Relaxed structures from a DFT study of Mg on Si's site next to N on C's site in SiC (P63mc)

They can include metastable forms and reference structures, such as a clean host or a free molecule. Learned potentials proposed many of the starting structures, and made any amorphous part.

A periodic cell (C199MgNSi199, charge -1), relaxed in HSE06:
400
Lattice="15.3642 0 0 -7.6821 13.3058 0 0 0 20.1129" pbc="T T T"
Si 0 0.001 0
Si 3.073 0 0
Si 6.145 0 0
Si 9.219 0 -0.002
Si 12.291 0 -0.001
Si -1.537 2.662 0
Si 1.536 2.661 0
Si 4.609 2.66 0
Si 7.683 2.661 0
Si 10.755 2.661 -0.002
Si -3.073 5.323 -0.002
Si 0 5.323 -0.001
Si 6.146 5.322 -0.002
Si 9.218 5.322 -0.001
Si -4.609 7.983 0
Si -1.537 7.983 -0.002
Si 7.682 7.983 -0.002
Si -6.145 10.645 0
Si -3.073 10.646 0
C 0 0.001 1.887
C 3.071 0.001 1.886
C 6.144 0 1.887
C 9.219 0 1.884
C 12.291 0 1.885
C -1.538 2.662 1.886
C 1.536 2.661 1.887
C 4.608 2.661 1.886
C 7.682 2.662 1.885
C 10.754 2.662 1.885
C -3.073 5.323 1.885
C 0 5.323 1.885
C 3.072 5.323 1.883
C 6.146 5.323 1.883
C 9.218 5.323 1.885
C -4.61 7.983 1.885
C -1.537 7.983 1.884
C 1.536 7.984 1.883
C 4.609 7.984 1.883
C 7.681 7.983 1.883
C -6.147 10.646 1.886
C -3.073 10.646 1.887
C 0.001 10.644 1.882
C 3.073 10.645 1.883
C 6.144 10.645 1.883
Si -0.001 1.775 2.515
Si 3.072 1.773 2.519
Si 6.145 1.774 2.515
Si 9.217 1.774 2.515
Si 12.29 1.774 2.514
Si -1.537 4.436 2.514
Si 1.536 4.435 2.514
Si 4.609 4.437 2.512
Si 7.681 4.435 2.515
Si 10.754 4.436 2.515
Si -3.073 7.098 2.515
Si 0 7.097 2.514
Si 3.072 7.097 2.513
Si 6.145 7.097 2.513
Si 9.218 7.097 2.515
Si -4.61 9.758 2.515
Si -1.536 9.758 2.512
Si 1.536 9.758 2.513
Si 4.609 9.758 2.513
Si 7.681 9.757 2.512
Si -6.145 12.42 2.519
Si -3.077 12.421 2.521
Si 0 12.418 2.513
Si 3.072 12.419 2.514
Si 6.146 12.419 2.514
C -0.002 1.776 4.406
C 3.07 1.774 4.41
C 6.145 1.775 4.403
C 9.217 1.774 4.406
C 12.289 1.775 4.405
C -1.538 4.437 4.405
C 1.536 4.436 4.406
C 4.609 4.439 4.399
C 7.681 4.436 4.405
C 10.754 4.436 4.406
C -3.074 7.098 4.406
C 0 7.097 4.404
C 3.072 7.097 4.404
C 6.145 7.097 4.403
C 9.218 7.097 4.405
C -4.61 9.758 4.402
C -1.534 9.757 4.399
C 1.537 9.757 4.404
C 4.608 9.758 4.404
C 7.678 9.756 4.399
C -6.146 12.421 4.41
C -3.08 12.423 4.414
C 0.001 12.417 4.399
C 3.072 12.418 4.404
C 6.145 12.419 4.406
Si -0.001 0.001 5.027
Si 9.217 -0.001 5.028
Si 12.289 0 5.026
Si 1.536 2.662 5.027
Si 4.609 2.666 5.024
Si 7.679 2.661 5.031
Si 10.752 2.662 5.028
Si 13.825 2.663 5.027
Si -3.075 5.325 5.028
Si -0.001 5.325 5.026
Si 3.074 5.323 5.027
Si 6.144 5.323 5.027
Si 9.217 5.323 5.029
Si -4.61 7.987 5.031
Si -1.536 7.986 5.028
Si 1.536 7.984 5.027
Si 4.609 7.984 5.027
Si 7.681 7.984 5.027
Si -3.071 10.644 5.027
Si 0 10.645 5.028
Si 3.072 10.645 5.027
Si 6.146 10.643 5.027
Si 9.214 10.642 5.024
Si -1.535 13.304 5.027
Si 3.067 0.003 5.058
C 9.219 -0.001 6.911
C 12.288 0 6.91
C 15.357 0.004 6.917
C 1.53 2.666 6.917
C 4.609 2.673 6.894
C 7.68 2.661 6.915
C 10.752 2.662 6.913
C 13.823 2.664 6.912
C -3.074 5.324 6.913
C -0.002 5.326 6.911
C 3.072 5.323 6.912
C 6.145 5.325 6.91
C 9.217 5.323 6.914
C -4.61 7.986 6.915
C -1.535 7.983 6.911
C 1.537 7.983 6.912
C 4.609 7.984 6.912
C 7.68 7.983 6.91
C -3.065 10.641 6.896
C 0.002 10.644 6.911
C 3.073 10.644 6.912
C 6.145 10.645 6.912
C 9.208 10.639 6.894
C -1.53 13.301 6.896
C 3.06 0.008 6.961
Si 1.509 0.903 7.542
Si 7.68 0.883 7.549
Si 10.752 0.886 7.543
Si 13.817 0.89 7.54
Si 3.079 3.545 7.536
Si 9.214 3.548 7.544
Si -0.008 3.556 7.541
Si 6.142 3.551 7.548
Si 12.286 3.551 7.542
Si -1.537 6.213 7.543
Si 1.537 6.21 7.542
Si 4.61 6.209 7.542
Si 7.679 6.211 7.543
Si 10.753 6.213 7.544
Si -3.071 8.875 7.549
Si -0.001 8.872 7.543
Si 3.073 8.871 7.542
Si 6.147 8.87 7.542
Si 9.214 8.872 7.548
Si -1.541 11.534 7.542
Si 1.535 11.532 7.543
Si 4.609 11.531 7.542
Si 7.688 11.528 7.536
Si 4.637 0.905 7.562
Si -4.611 11.499 7.562
C 7.718 0.883 9.437
C 10.763 0.888 9.433
C 13.812 0.892 9.432
N 1.347 0.997 9.351
C 4.769 0.985 9.367
C 3.063 3.522 9.427
C -0.012 3.559 9.432
C 6.159 3.583 9.437
C 9.22 3.55 9.435
C 12.287 3.551 9.434
C -1.533 6.202 9.433
C 1.537 6.207 9.433
C 4.606 6.207 9.434
C 7.68 6.21 9.434
C 10.754 6.207 9.435
C -3.051 8.842 9.437
C 9.195 8.842 9.437
C 0.004 8.868 9.434
C 3.074 8.87 9.433
C 6.147 8.874 9.433
C -4.614 11.345 9.367
C -1.536 11.531 9.43
C 1.541 11.529 9.434
C 4.612 11.532 9.433
C 7.7 11.553 9.427
Mg 3.068 0.003 10.021
Si 6.148 0.019 10.041
Si 15.346 0.021 10.036
Si 1.509 2.667 10.036
Si 4.638 2.65 10.045
Si -6.122 10.625 10.045
Si -3.088 10.633 10.041
Si 9.229 0 10.056
Si 12.286 0 10.056
Si 7.68 2.66 10.052
Si 10.752 2.661 10.055
Si 13.818 2.667 10.056
Si -3.074 5.325 10.055
Si -0.002 5.327 10.056
Si 3.07 5.309 10.053
Si 6.152 5.33 10.057
Si 9.217 5.323 10.054
Si -4.609 7.986 10.052
Si -1.531 7.974 10.056
Si 1.538 7.983 10.054
Si 4.609 7.984 10.055
Si 7.679 7.974 10.057
Si -0.006 10.648 10.052
Si 3.074 10.644 10.054
Si 6.156 10.653 10.053
C 0.015 0.009 11.919
C 6.147 -0.001 11.941
C 12.294 0 11.941
C 1.536 2.643 11.919
C -1.537 2.662 11.942
C 4.61 2.662 11.942
C 7.682 2.661 11.942
C 10.755 2.661 11.942
C -3.073 5.323 11.942
C 0.001 5.32 11.941
C 3.073 5.317 11.939
C 6.146 5.326 11.945
C 9.218 5.323 11.942
C -4.609 7.984 11.942
C -1.532 7.98 11.944
C 1.538 7.982 11.941
C 4.61 7.983 11.942
C 7.679 7.982 11.945
C -6.146 10.644 11.942
C -3.072 10.644 11.941
C 0.002 10.644 11.941
C 3.075 10.644 11.941
C 6.151 10.647 11.939
C 1.542 13.304 11.944
C 3.068 0.003 12.108
Si 0.003 1.772 12.567
Si 3.08 1.751 12.584
Si 6.141 1.768 12.567
Si 9.216 1.773 12.568
Si 12.291 1.774 12.569
Si -1.537 4.436 12.569
Si 1.538 4.424 12.559
Si 4.612 4.426 12.568
Si 7.681 4.434 12.568
Si 10.754 4.436 12.568
Si -3.073 7.099 12.568
Si 0.001 7.096 12.571
Si 3.074 7.093 12.567
Si 6.147 7.096 12.573
Si 9.219 7.098 12.568
Si -4.607 9.765 12.567
Si -1.542 9.762 12.566
Si 1.535 9.758 12.568
Si 4.613 9.759 12.567
Si 7.691 9.76 12.568
Si -6.122 12.424 12.584
Si -3.089 12.428 12.578
Si -0.006 12.421 12.566
Si 3.074 12.418 12.571
Si 6.156 12.423 12.559
C 0.002 1.773 14.462
C 3.072 1.797 14.486
C 6.145 1.773 14.466
C 9.219 1.774 14.463
C 12.292 1.775 14.462
C -1.537 4.435 14.462
C 1.535 4.432 14.456
C 4.612 4.438 14.463
C 7.683 4.435 14.463
C 10.755 4.435 14.462
C -3.072 7.096 14.463
C 0.002 7.095 14.464
C 3.074 7.095 14.461
C 6.146 7.096 14.465
C 9.219 7.096 14.463
C -4.609 9.759 14.466
C -1.534 9.754 14.463
C 1.538 9.757 14.462
C 4.611 9.758 14.461
C 7.681 9.754 14.463
C -6.165 12.408 14.486
C -3.056 12.409 14.484
C 0.004 12.418 14.463
C 3.075 12.418 14.464
C 6.148 12.421 14.456
Si 3.073 0 15.064
Si 9.219 -0.001 15.081
Si 12.294 0 15.08
Si -1.534 2.66 15.082
Si 1.54 2.663 15.09
Si 4.609 2.664 15.089
Si 7.679 2.659 15.082
Si 10.754 2.661 15.082
Si -3.073 5.323 15.082
Si 0.002 5.321 15.08
Si 3.074 5.319 15.079
Si 6.146 5.322 15.082
Si 9.218 5.323 15.082
Si -4.609 7.987 15.082
Si -1.536 7.984 15.081
Si 1.538 7.983 15.081
Si 4.61 7.983 15.081
Si 7.683 7.984 15.082
Si -3.069 10.645 15.088
Si 0 10.645 15.08
Si 3.074 10.644 15.081
Si 6.149 10.645 15.079
Si 9.216 10.644 15.089
Si -7.682 13.302 15.09
Si -1.535 13.302 15.088
C 3.073 0 16.967
C 6.15 0.001 16.977
C 9.22 0 16.97
C 12.293 0 16.969
C 15.361 0.002 16.977
C -1.537 2.661 16.97
C 1.533 2.663 16.977
C 4.613 2.663 16.978
C 7.683 2.661 16.972
C 10.755 2.661 16.97
C -3.073 5.322 16.97
C 0 5.321 16.969
C 3.072 5.321 16.968
C 6.146 5.322 16.971
C 9.219 5.322 16.97
C -4.609 7.982 16.971
C -1.536 7.982 16.97
C 1.537 7.983 16.969
C 4.609 7.984 16.969
C 7.683 7.983 16.971
C -3.072 10.641 16.977
C 0.001 10.644 16.97
C 3.073 10.644 16.969
C 6.146 10.646 16.968
C 9.219 10.641 16.977
Si 1.538 0.886 17.598
Si 4.608 0.886 17.597
Si 7.683 0.887 17.601
Si 10.755 0.887 17.597
Si 13.828 0.888 17.601
Si -0.001 3.548 17.601
Si 3.073 3.547 17.599
Si 6.147 3.548 17.601
Si 9.219 3.548 17.598
Si 12.291 3.548 17.597
Si -1.536 6.209 17.597
Si 1.536 6.209 17.596
Si 4.609 6.209 17.596
Si 7.682 6.209 17.598
Si 10.755 6.21 17.598
Si -3.073 8.87 17.601
Si 0 8.871 17.597
Si 3.073 8.871 17.597
Si 6.146 8.871 17.596
Si 9.22 8.87 17.601
Si -4.609 11.533 17.597
Si -1.537 11.532 17.599
Si 1.536 11.532 17.597
Si 4.61 11.532 17.596
Si 7.683 11.532 17.599
C 1.536 0.887 19.492
C 4.609 0.887 19.492
C 7.683 0.888 19.493
C 10.755 0.887 19.49
C 13.827 0.888 19.493
C -0.001 3.549 19.493
C 3.072 3.549 19.492
C 6.147 3.549 19.493
C 9.219 3.548 19.491
C 12.291 3.548 19.49
C -1.536 6.209 19.49
C 1.536 6.209 19.489
C 4.609 6.209 19.489
C 7.682 6.209 19.49
C 10.755 6.209 19.491
C -3.073 8.87 19.493
C 0 8.87 19.489
C 3.073 8.871 19.489
C 6.146 8.871 19.489
C 9.219 8.87 19.493
C -4.609 11.532 19.492
C -1.536 11.531 19.492
C 1.537 11.532 19.489
C 4.609 11.532 19.489
C 7.681 11.532 19.492
Si 3.072 5.322 20.111
Si 1.536 7.984 20.11
Si 4.609 7.984 20.11
Si 0 10.645 20.11
Si 3.073 10.645 20.11
Si 6.145 10.645 20.111

A periodic cell (C199MgNSi199, charge +1, net moment 2 μB), relaxed in DD-r2SCAN (15.1% exact exchange):
400
Lattice="15.3472 0 0 -7.6736 13.2911 0 0 0 20.0951" pbc="T T T"
Si -0.001 0.001 -0.001
Si 3.069 0.001 -0.001
Si 6.137 0 0
Si 9.208 0.001 0
Si 12.277 0.001 -0.002
Si -1.536 2.659 -0.002
Si 1.534 2.659 -0.002
Si 4.603 2.659 -0.002
Si 7.673 2.659 -0.002
Si 10.742 2.659 -0.001
Si -3.07 5.316 0
Si 0 5.316 -0.001
Si 3.069 5.317 -0.002
Si 9.207 5.317 -0.002
Si -4.605 7.976 0
Si -1.535 7.976 0.001
Si 1.535 7.974 -0.001
Si 4.604 7.975 -0.002
Si 7.672 7.975 -0.002
Si -6.14 10.633 -0.001
Si -3.07 10.633 0
Si -0.001 10.633 0.001
Si 3.07 10.633 -0.001
Si 6.138 10.633 -0.002
C -0.002 0.001 1.883
C 3.068 0.001 1.886
C 6.136 0 1.886
C 9.207 0.001 1.884
C 12.276 0.001 1.883
C -1.537 2.66 1.883
C 1.533 2.659 1.883
C 4.602 2.659 1.883
C 7.672 2.659 1.883
C 10.741 2.659 1.883
C -3.071 5.317 1.884
C -0.001 5.317 1.883
C 3.069 5.317 1.883
C 6.138 5.317 1.882
C 9.207 5.317 1.883
C -4.606 7.977 1.886
C -1.536 7.977 1.887
C 1.534 7.975 1.882
C 4.603 7.975 1.883
C 7.672 7.976 1.883
C -6.14 10.634 1.886
C -3.072 10.634 1.887
C -0.003 10.633 1.887
C 3.068 10.634 1.883
C 6.137 10.634 1.883
Si -0.002 1.774 2.509
Si 3.068 1.774 2.509
Si 6.137 1.775 2.508
Si 9.207 1.773 2.51
Si 12.276 1.773 2.51
Si -1.536 4.432 2.51
Si 1.534 4.432 2.509
Si 4.603 4.432 2.51
Si 7.672 4.431 2.509
Si 10.741 4.431 2.51
Si -3.071 7.089 2.51
Si 0 7.089 2.508
Si 3.069 7.089 2.51
Si 6.137 7.089 2.51
Si 9.205 7.089 2.508
Si -4.606 9.749 2.513
Si -1.54 9.75 2.515
Si 1.534 9.747 2.508
Si 4.602 9.747 2.509
Si 7.671 9.748 2.509
Si -6.142 12.407 2.509
Si -3.072 12.405 2.513
Si -0.001 12.406 2.51
Si 3.068 12.406 2.51
Si 6.136 12.406 2.509
C -0.003 1.775 4.401
C 3.067 1.775 4.402
C 6.136 1.776 4.399
C 9.206 1.773 4.402
C 12.275 1.774 4.401
C -1.537 4.433 4.401
C 1.533 4.433 4.4
C 4.603 4.432 4.401
C 7.671 4.432 4.4
C 10.741 4.432 4.402
C -3.072 7.09 4.401
C 0 7.09 4.399
C 3.069 7.089 4.401
C 6.137 7.089 4.401
C 9.204 7.089 4.399
C 1.534 9.746 4.399
C 4.601 9.747 4.4
C 7.67 9.748 4.402
C -4.608 9.751 4.411
C -1.544 9.752 4.415
C -6.144 12.408 4.402
C -3.075 12.406 4.411
C -0.002 12.406 4.401
C 3.066 12.406 4.401
C 6.135 12.406 4.401
Si 3.062 0.005 5.017
Si 6.138 0.006 5.012
Si 9.207 0.001 5.02
Si 12.274 0.002 5.02
Si 15.34 0.004 5.017
Si 1.531 2.663 5.018
Si 4.602 2.661 5.019
Si 7.672 2.661 5.018
Si 10.741 2.66 5.02
Si 13.809 2.661 5.02
Si -3.071 5.317 5.02
Si -0.001 5.318 5.019
Si 3.068 5.318 5.02
Si 6.137 5.317 5.02
Si 9.206 5.317 5.018
Si -1.534 7.973 5.014
Si 1.535 7.975 5.02
Si 4.602 7.975 5.02
Si 7.67 7.975 5.019
Si 10.738 7.972 5.012
Si -3.08 10.639 5.037
Si 0.002 10.633 5.014
Si 3.068 10.633 5.019
Si 6.133 10.634 5.018
Si 9.2 10.637 5.016
C 3.058 0.009 6.91
C 6.136 0.01 6.896
C 9.205 0 6.907
C 12.272 0.002 6.906
C 15.338 0.005 6.904
C 1.53 2.665 6.903
C 4.601 2.659 6.907
C 7.671 2.661 6.904
C 10.74 2.66 6.906
C 13.808 2.662 6.906
C -3.071 5.319 6.907
C 0 5.318 6.904
C 3.069 5.317 6.906
C 6.138 5.317 6.907
C 9.205 5.317 6.904
C -1.528 7.972 6.897
C 1.536 7.974 6.906
C 4.604 7.975 6.906
C 7.672 7.977 6.907
C 10.733 7.972 6.896
C 0.005 10.628 6.897
C 3.068 10.632 6.904
C 6.131 10.634 6.903
C 9.194 10.638 6.91
C -3.093 10.647 6.975
Si 1.517 0.901 7.528
Si 4.602 0.889 7.526
Si 7.675 0.892 7.531
Si 10.739 0.889 7.534
Si 13.803 0.892 7.533
Si -0.005 3.548 7.532
Si 3.066 3.547 7.533
Si 6.137 3.546 7.533
Si 9.206 3.546 7.532
Si 12.274 3.546 7.534
Si -1.533 6.199 7.533
Si 1.535 6.202 7.534
Si 4.603 6.203 7.534
Si 7.672 6.203 7.533
Si 10.739 6.199 7.531
Si -3.069 8.831 7.517
Si 0.004 8.858 7.531
Si 3.07 8.861 7.534
Si 6.135 8.862 7.533
Si 9.205 8.861 7.526
Si -4.658 11.55 7.526
Si -1.508 11.534 7.517
Si 1.539 11.519 7.533
Si 4.598 11.521 7.532
Si 7.652 11.527 7.528
N -4.803 11.634 9.343
C 1.512 0.903 9.42
C 4.585 0.86 9.419
C 7.683 0.904 9.423
C 10.74 0.889 9.425
C 13.802 0.892 9.423
C -0.003 3.543 9.423
C 3.067 3.542 9.424
C 6.133 3.541 9.425
C 9.207 3.545 9.423
C 12.274 3.545 9.425
C -1.521 6.179 9.425
C 1.539 6.199 9.426
C 4.605 6.202 9.425
C 7.674 6.209 9.425
C 10.732 6.186 9.423
C -3.063 8.638 9.367
C 0.007 8.857 9.425
C 3.074 8.859 9.426
C 6.139 8.864 9.424
C 9.222 8.89 9.419
C 1.562 11.519 9.425
C 4.603 11.523 9.423
C 7.647 11.53 9.42
C -1.338 11.625 9.367
Si 3.023 0.025 10.026
Si 9.212 0.001 10.049
Si 12.272 0.002 10.047
Si 15.327 0.012 10.047
Si 1.527 2.67 10.048
Si 4.596 2.656 10.047
Si 10.741 2.659 10.048
Si 13.808 2.662 10.047
Si -3.068 5.313 10.049
Si 3.073 5.316 10.047
Si 6.136 5.318 10.048
Si 1.545 7.969 10.049
Si 4.606 7.972 10.047
Si 7.671 7.983 10.047
Si 6.125 10.634 10.048
Mg -3.13 10.668 9.964
Si 9.164 10.661 10.026
Si 6.146 0.031 10.065
Si 7.672 2.671 10.053
Si 0.011 5.307 10.051
Si 9.196 5.312 10.053
Si -1.504 7.945 10.062
Si 10.72 7.953 10.065
Si 0.041 10.621 10.062
Si 3.083 10.628 10.051
C 6.142 0.006 11.938
C 9.208 0 11.932
C 12.276 0.001 11.93
C 15.344 0.002 11.929
C -1.536 2.659 11.93
C 1.534 2.657 11.929
C 4.604 2.654 11.928
C 7.674 2.661 11.933
C 10.742 2.659 11.931
C -3.069 5.317 11.932
C 0.004 5.312 11.933
C 3.072 5.314 11.931
C 6.14 5.316 11.931
C 9.206 5.315 11.933
C -1.526 7.967 11.939
C 1.54 7.972 11.933
C 4.607 7.974 11.931
C 7.677 7.977 11.928
C 10.74 7.969 11.938
C -6.126 10.644 11.903
C 0.011 10.629 11.939
C 3.075 10.631 11.933
C 6.14 10.634 11.929
C -4.608 13.274 11.903
C -3.055 10.625 12.107
Si -0.003 1.774 12.561
Si 3.068 1.771 12.551
Si 6.141 1.779 12.567
Si 9.209 1.773 12.562
Si 12.277 1.773 12.561
Si -1.533 4.43 12.562
Si 1.538 4.429 12.564
Si 4.605 4.43 12.56
Si 7.673 4.431 12.565
Si 10.743 4.43 12.562
Si -3.065 7.084 12.566
Si 0.01 7.081 12.568
Si 3.074 7.086 12.562
Si 6.14 7.089 12.56
Si 9.204 7.083 12.567
Si -4.615 9.735 12.569
Si -1.509 9.732 12.58
Si 1.546 9.742 12.568
Si 4.608 9.745 12.564
Si 7.674 9.749 12.551
Si -6.144 12.408 12.559
Si -3.064 12.42 12.569
Si 0.006 12.404 12.566
Si 3.071 12.404 12.562
Si 6.136 12.407 12.561
C 0 1.772 14.449
C 3.069 1.767 14.441
C 12.278 1.772 14.45
C 4.605 4.428 14.449
C 6.141 7.089 14.449
C 7.678 9.75 14.441
C -6.138 12.405 14.446
C 6.139 12.406 14.449
C 6.141 1.774 14.452
C 9.209 1.772 14.451
C -1.534 4.43 14.451
C 1.537 4.428 14.451
C 7.674 4.43 14.452
C 10.744 4.43 14.451
C -3.067 7.089 14.453
C 0.005 7.085 14.454
C 3.073 7.087 14.451
C 9.208 7.086 14.452
C -4.611 9.743 14.461
C -1.522 9.739 14.471
C 1.541 9.745 14.454
C 4.607 9.746 14.451
C -3.069 12.413 14.461
C 0.001 12.403 14.453
C 3.07 12.404 14.451
Si -0.002 0.001 15.071
Si 3.066 0.002 15.075
Si 6.144 0.004 15.077
Si 9.21 0 15.074
Si 12.278 0.001 15.072
Si -1.535 2.658 15.072
Si 1.535 2.656 15.07
Si 4.604 2.657 15.071
Si 7.676 2.659 15.074
Si 10.744 2.658 15.073
Si -3.069 5.315 15.074
Si 0.002 5.313 15.075
Si 3.071 5.315 15.073
Si 6.14 5.316 15.072
Si 9.209 5.314 15.074
Si -1.529 7.967 15.081
Si 1.539 7.972 15.076
Si 4.606 7.974 15.073
Si 7.675 7.975 15.071
Si 10.742 7.969 15.077
Si -3.066 10.631 15.07
Si 0.009 10.632 15.081
Si 3.074 10.633 15.075
Si 6.14 10.634 15.07
Si 9.205 10.635 15.075
C 0 0 16.954
C 3.069 0 16.956
C 6.14 0 16.958
C 9.209 0 16.957
C 12.278 0 16.955
C -1.535 2.658 16.955
C 1.536 2.657 16.953
C 4.603 2.657 16.953
C 7.674 2.658 16.956
C 10.743 2.658 16.955
C -3.069 5.316 16.957
C 0.001 5.315 16.957
C 3.07 5.316 16.955
C 6.139 5.317 16.954
C 9.209 5.316 16.956
C -4.604 7.974 16.958
C -1.533 7.972 16.961
C 1.536 7.974 16.957
C 4.605 7.974 16.955
C 7.674 7.976 16.953
C -6.139 10.634 16.956
C -3.069 10.633 16.955
C 0.003 10.633 16.961
C 3.071 10.633 16.957
C 6.141 10.633 16.953
Si 1.534 0.886 17.585
Si 4.604 0.886 17.585
Si 7.675 0.886 17.586
Si 10.744 0.886 17.585
Si 13.812 0.886 17.584
Si 0 3.543 17.584
Si 3.069 3.544 17.583
Si 6.138 3.544 17.583
Si 9.209 3.544 17.585
Si 12.278 3.544 17.585
Si -1.534 6.2 17.587
Si 1.535 6.202 17.585
Si 4.604 6.203 17.584
Si 7.673 6.203 17.583
Si 10.743 6.201 17.586
Si -3.068 8.86 17.586
Si 0.002 8.86 17.587
Si 3.071 8.861 17.585
Si 6.139 8.861 17.583
Si 9.208 8.861 17.585
Si -4.603 11.519 17.585
Si -1.534 11.518 17.586
Si 1.537 11.52 17.587
Si 4.605 11.519 17.584
Si 7.673 11.52 17.585
C 1.534 0.886 19.474
C 4.603 0.886 19.474
C 7.673 0.886 19.475
C 10.742 0.887 19.474
C 13.812 0.887 19.473
C 0 3.544 19.473
C 3.069 3.544 19.473
C 6.138 3.545 19.473
C 9.208 3.545 19.474
C 12.277 3.545 19.474
C -1.535 6.203 19.476
C 1.534 6.202 19.474
C 4.604 6.203 19.473
C 7.673 6.203 19.473
C 10.743 6.203 19.475
C -3.07 8.862 19.476
C 0 8.861 19.476
C 3.069 8.861 19.474
C 6.138 8.862 19.473
C 9.208 8.862 19.474
C -4.605 11.519 19.475
C -1.536 11.519 19.476
C 1.534 11.519 19.476
C 4.604 11.519 19.473
C 7.673 11.52 19.474
Si 6.138 5.317 20.093
